Computed values

rhombohedral palladium nickel germanide (Pd2NiGe4) in R-3m, (11-20)-oriented surface, film 9.6 angstroms in thickness by HISS (remark: doubtful: it includes the strain energy of another functional's geometry) -> surface formation energy 1.01 J/m2
orthorhombic niobium vanadium molybdenum silicide (Nb3VMo2Si2) in Pmm2 by PET-OMat-S (machine-learned potential) -> V/N 15.5 Å³/atom
rhombohedral Cd5Zn2Se3Te4 in R3m by DFT-r2SCAN -> lattice constant a 4.415 Å, length of lattice vector c 75.89 Å
orthorhombic Sc2Se2Te in Immm by SG4 -> Voigt–Reuss–Hill shear modulus 30.19 GPa, VRH-averaged elastic modulus E 73.96 GPa, Poisson's ratio from the Hill-averaged bulk and shear moduli 0.225, polycrystalline longitudinal sound velocity 4.181 km/s, transverse elastic wave velocity in the polycrystal 2.491 km/s, Debye temperature derived from elastic moduli 278.4 K